Calculated properties

compound, space group, system, theory, remark, theoretical E_g (direct) [eV]
CsK2Ag3C6, C2/m, -, HSE12, -, 4.108
BaSrCu2S2F2, "P4mm, #99", -, HSE06, -, 2.887
CSe2, P42/mnm, at 1.5 GPa, LDA, -, 1.557
KBrCl6, "C2/m, #12", -, PBEsol, doubtful: it relaxed to a cell whose proportions differ from the given one's by over 8%, 1.788
W2S3Se, "P3m1, #156", -, HSE06+D3(BJ), -, 1.811
HfTiPtS6, "Cm, #8", lattice parameters set to HfZrPtS6 values, r2SCAN, -, 0.987
LaAlF6, "Fm-3m, #225", -, DD-RSH-CAM, -, 14.11
Na5AuAs2, "R-3m, #166", -, evGW0@PBEsol, -, 1.603
Cd3Hg2SSe4, R3m, "+2% uniaxial strain along [0001], other dimensions held", r2SCAN, doubtful: the gap is so narrow that the bands may be crossed or inverted, 0.041
2H-LiTaSe2, "P63/mmc, #194", -, HSE06@PBE, -, 1.964
Ba2TiSnO6, "P4/mmm, #123", -, HSE06, -, 4.484
sulfur, "C2/c, #15", under 1.5 GPa pressure, HSE06+D3, -, 2.831
InTeBr, "C2/m, #12", -, HSE06+D3(BJ), -, 1.877
SnSiGe2, "Pmc21, #26", -, HSE06, -, 0.385
TiSHCl, "R3m, #160", under biaxial strain of +0.8% in the (0001) plane, LDA, -, 1.298
Ga3Al2N4P, "Cm, #8", -, HSE06, -, 1.472